TaNi7 [Fm-3m], +3% uniaxial strain along [110]
functional: WC
density of states within about 0.2 eV of the Fermi energy: 1.249 states/eV per atom
electron spin polarization in an energy window around E_F: -26.02 %
largest atomic spin magnetic moment: 0.370 μB

YCd2Ga2 [I4/mmm]
functional: WC
density of states within about 0.2 eV of the Fermi energy: 0.257 states/eV per atom

Al5RhPt2 [P3m1]
functional: GGA-PBEsol
density of states within about 0.2 eV of the Fermi energy: 0.431 states/eV per atom

Ti4NiAg [P4/mmm], biaxially strained by -1% in the (110) plane
functional: GGA-PBEsol
density of states within about 0.2 eV of the Fermi energy: 0.663 states/eV per atom
E(ε) − E(0): 1.561 meV per atom
average in-plane stress (tensile positive): -1.736 GPa

Nb2NiPt [P2/m], +1.5% biaxial strain in the (001) plane
functional: r²SCAN
density of states within about 0.2 eV of the Fermi energy: 0.950 states/eV per atom
E(ε) − E(0): 7.409 meV per atom
average in-plane stress (tensile positive): 5.241 GPa

TaNi3 [Pmmn], -1% uniaxial strain along [100]
functional: GGA-PBEsol
density of states within about 0.2 eV of the Fermi energy: 0.614 states/eV per atom
E(ε) − E(0): 1.224 meV per atom
uniaxial normal stress (compression negative): -3.208 GPa

Au3In2 [P-3m1], biaxially strained by -0.8% in the (10-10) plane
functional: HSE
density of states within about 0.2 eV of the Fermi energy: 0.215 states/eV per atom
E(ε) − E(0): -0.084 meV per atom
average in-plane stress (tensile positive): -0.023 GPa

Ti4Ir2Co [R-3m]
functional: r²SCAN
density of states within about 0.2 eV of the Fermi energy: 0.672 states/eV per atom
electron spin polarization in an energy window around E_F: 33.55 %
largest atomic spin magnetic moment: 1.452 μB

PoSe3 [Im-3m], +1.5% biaxial strain in the (001) plane
functional: r²SCAN+SOC
density of states within about 0.2 eV of the Fermi energy: 0.531 states/eV per atom
mean Fermi velocity ⟨v_F⟩: 11.05 10⁵ m/s

NbIrGa5 [P4/mmm], pressurized to 10 GPa
functional: HSE
density of states within about 0.2 eV of the Fermi energy: 0.311 states/eV per atom

La2ZnSi [P4/mmm]
functional: r²SCAN
remark: doubtful
density of states within about 0.2 eV of the Fermi energy: 0.546 states/eV per atom

PtAg3 [Pm-3m], under +3.6% shear between [001] and [110]
functional: AM05
density of states within about 0.2 eV of the Fermi energy: 0.275 states/eV per atom
mean Fermi velocity ⟨v_F⟩: 8.794 10⁵ m/s
E(ε) − E(0): 4.121 meV per atom
τ: 2.485 GPa